DFT results

| Crystal | Space group | System | Theory | Remark | Result |
|---|---|---|---|---|---|
| α-cristobalite SiO2(101) with 4.9 single silanols per nm² | - | Zr atom (in C7H12NZr; bonded to H, N and 5 C, and to O of the surface) of the adsorbed product of the step O-Zr(C5H5)(NMe2)2* → O-ZrH(C5H5)(NMe2)* + MeN=CH2 (earlier: ZrCp(NMe2)3 binds at O-H and loses NMe2 as HNMe2), coverage 0.61 per nm² | r2SCAN ΔSCF on r2SCAN+rVV10 geometries | its lab check passed, but had no case like this; its calibration, in a metal, may not carry over; the product may have lower forms; less sure for a transition metal in a compound | Zr 3d5/2 BE (vs. E_vac of the adsorbate-free surface, one-point calibration to experiment) 186.61 eV |
| bare W(110) surface | - | C atom (bonded to H and 2 C, and to 2 W of the surface) of intact adsorbed hexafluoroacetylacetone (enol), coverage 0.88 per nm² | RPBE ΔSCF on r2SCAN+rVV10 geometries | its lab check passed, but had no case like this | C 1s core-electron binding energy (CEBE) from E_F on a scale anchored to one measured line 284.52 eV |
| gas-phase reaction BiMe2(OtBu) → BiMe2 + OtBu | - | - | PBE0-D3(BJ) | not checked against measurements | BDE at 298 K 244.9 kJ/mol; ΔS of reaction at T = 298 K and p = 1 bar 176 J/(mol K) |
| La,Ta-codoped polar orthorhombic HfO₂ (Pca2₁) with 6.25% La and 6.25% Ta on the cation sites | - | (001) film at -2% biaxial strain, one quasi-random Hf28La2Ta2O64 cell, single domain, axis 1 the long one and 3 along the polarization as counted from fluorite | GGA-PBEsol | not checked against measurements | elastic tensor component C44 89 GPa; elastic tensor component C55 93 GPa; elastic tensor component C66 139 GPa |
| (0001)-oriented wurtzite AlN between short-circuited vanadium-terminated VN(111) electrodes | - | 8 cation planes thick, rock-salt VN strained to fit the film, abrupt single-domain model, at the interface that the polarization points away from | r2SCAN+rVV10 | not checked against measurements; the electrode is strained by up to 5.6%; an electrode reconstructed | film–electrode spacing, measured from the outermost cations to the first electrode plane 2.48 Å; interface-plane rumpling on the electrode side 0.22 Å; area-normalized Bader charge of the adjacent half-electrode 5.57 e/nm²; Bader atomic charge averaged over the film's outermost N atoms -2.26 e; maximum N–cation rumpling at the film's termination (positive for N outward) 0.77 Å |
| HF-assisted hydrolysis of the B–F bond of [B(OH)F₂-F]⁻ in aqueous solution | - | 3 further explicit waters, etchant at 1 mol/L, dissociative path | ωB97M-V/C-PCM//B3LYP-D4 | this method missed its lab check | ΔG of the reactant complex vs. separated reactants (25 °C) 16.6 kJ/mol; Gibbs energy of the first transition state relative to the separated reactants (B-F breaks and H transfer, 25 °C) 76.6 kJ/mol; free energy of the bond-cleaved intermediate (no replacement group bound) with respect to the isolated reactants at 25 °C 73.5 kJ/mol; Gibbs free energy of the product complex relative to the separated reactants at 25 °C 32.1 kJ/mol |
| hydroxyl-terminated m-HfO₂(-111) with 2.3 terminal and 2.3 bridging OH groups per nm² | - | etch step *Hf + *OH + HCl(g) + H2O(g) → *Hf-Cl + H2O(g) + H2O(g) (HCl turning OH into H2O, with H2O as the proton's relay), 1.31 nm² cell | r2SCAN+rVV10 | - | product-state length of the new Hf-Cl bond 2.46 Å |
| Ge | - | Asᵢ, charge -1, no free-carrier scattering, 1e20 defects/cm³ | r2SCAN + T-matrix and Boltzmann transport | this method missed its lab check on dopants that give free carriers; rough, as an atom is too loosely held to be harmonic | lattice thermal conductivity at 300 K with defect scattering from force-constant changes only (defect mass neglected) 29.7 W m-1 K-1 |
| isolated Ru adatom on Co(0001) with 25% Sn in the top layer | - | - | transition-state theory on RPBE | not checked against measurements; the added element's arrangement is assumed | per-path rate constant for hopping in the lowest-barrier direction at 25 °C 5.0 s⁻¹; per-path rate constant for hopping in the lowest-barrier direction at 100 °C 1100 s⁻¹; per-path rate constant for hopping in the lowest-barrier direction at 250 °C 490000 s⁻¹; per-path rate constant for hopping in the lowest-barrier direction at 400 °C 1.4e+07 s⁻¹ |
| SiCl₂ adsorbed on the Si-terminated NiSi₂(111) surface | - | - | rev-vdW-DF2 | this method missed its lab check | energy of adsorption (negative = exothermic) -1.76 eV; formation energy relative to HCl(g), SiH₄(g) and H₂(g) -1.95 eV |
| the reaction Rh(C2H4)2(acac)(g) → Rh(s) + 7/2 C2H4(g) + 2 CO(g) + 1/2 H2(g) | - | acac: acetylacetonate | rev-vdW-DF2 | this method missed its lab check, putting depositions too far uphill | reaction energy from total electronic energies 3.66 eV; Gibbs reaction energy at 200 °C, all gases at 1 bar each -0.50 eV; Gibbs reaction energy at 300 °C, all gases at 1 bar each -1.27 eV; Gibbs reaction energy at 400 °C, all gases at 1 bar each -2.03 eV |
| 4H-SiC | P6₃mc | Si_C-Hᵢ, 4H polytype, charge 0, spin 1/2, on the hexagonal site of C, about Cs symmetry, nucleus: Si with 3 C at 1.85 to 1.88 Å and 1 Si at 2.19 Å, 3.81 Å from the atom with the most spin | r2SCAN on HSE06 geometries | this charge is never the stable one; the isotropic part lacks core polarization | ²⁹Si isotropic hyperfine coupling constant -146 MHz; axial component b of the ²⁹Si hyperfine tensor (A∥ = a + 2b) -22.8 MHz |
| (Zn, Ti)-codoped w-AlN with Zn on 8.33% and Ti on 8.33% of cation sites | - | (0001) film at +1% biaxial strain, one quasi-random Al40Zn4Ti4N48 cell | DFT-LDA | the same calculation in r2SCAN+rVV10 missed its lab check | thickness-extensional coupling factor squared, k_t² 13.1 % |
| elementary step Al(CH₂CHCH₂)I* → AlI* + CH₂CHCH₂* on IrAl(110) with mixed Al/Ir termination | - | - | RPBE//rev-vdW-DF2 | this method puts whole depositions too far uphill | reaction energy with each species adsorbed separately -0.52 eV |
| polar o-HfO₂ with 6.25% of the cations replaced by Ce | - | (111) film at -3% biaxial strain, one quasi-random Hf30Ce2O64 cell, uniform polarization reversal through the tetragonal structure | GGA-PBEsol | the same calculation in r2SCAN+rVV10 missed its lab check; real films switch at far lower fields | E_c,int from the path's maximum slope, forward direction 11.6 MV/cm; intrinsic E_c from the steepest slope of the path (backward) 9.7 MV/cm |
| CsCl-type NiAl(110) / about 10 Å of melt-quenched Ti3SiN4 / CsCl-type NiAl(110) junction | - | the lowest in energy of 3 small samples, listed from the bottom up, close-packed rows parallel | r2SCAN + Landauer transport | this method missed its lab check on sharp joins of pure metals; a learned potential made the glass; it has moments that may be an artifact | specific resistance 5.55 fΩ m²; mean electron reflection probability 85.2 %; Landauer G/A 0.1534 ×10¹⁵ S/m² |